Within LDA, trigonal Hf2S2SeTe (No. 156) is found to have an average DOS within approximately ±0.2 eV of the Fermi level of 0.461 states/eV per atom. hexagonal B2NAs (No. 187) (constrained to the B2NP lattice) was studied in rev-vdW-DF2, where its average DOS within approximately ±0.2 eV of the Fermi level equals 0.011 states/eV per atom.